We ran RPBE on r2SCAN geometries on a Si substitutional on N in tungsten mononitride in Pm-3m (remark: not checked against measurements) and found that its defect formation energy of dissolved Si, chemical potentials set by bulk Si and N2 is 2.26 eV.
We ran rev-vdW-DF2//r2SCAN+rVV10 on the reaction HfCp(NMe2)3 → Hf(C5H5)(NMe2)2* + NMe2* (HfCp(NMe2)3 = (cyclopentadienyl)tris(dimethylamido)hafnium) at a full inhibitor layer of isopropanol (bound by iPrOH → C3H7O* + ½ H2; 4.0 per nm²) on clean W(110) (in-plane cell area 1.48 nm²) (remark: not checked against measurements) and found that its transition-state energy relative to the separated reactants is 2.62 eV, its barrier height measured from the adsorbed state is 3.29 eV and its shift of the transition-state energy by the inhibitor, inhibited less uninhibited surface, each at its best site is 5.00 eV.
When Ir(CH2CHCH2)(CO)3 adsorbed on Al/Ir-terminated IrAl(110) is calculated with rev-vdW-DF2 (remark: some starts fell apart, so it may be short-lived), the adsorption-induced change in zero-point energy is 0.01 eV, the total net Bader charge summed over the adsorbate atoms is -1.28 e, the work function change upon adsorption at one adsorbate per 1.79 nm² is 0.03 eV and the upper end of the adsorbate's harmonic vibrational spectrum is 3119 cm-1.
When the gas-phase reaction SeH(NiPr2) → SeH + NiPr2 is calculated with PBE0-D3(BJ), the initial-state Se-N bond length for the ligand that is lost is 1.828 Å, the sum of Wiberg-Mayer bond orders to the leaving ligand is 0.97, the relaxed bond force constant k_relaxed for the bond that dissociates is 302 N/m, the net Bader charge on the leaving group in the reactant is -0.33 e and the vertical electronic dissociation energy (unrelaxed fragments) is 232 kJ mol⁻¹.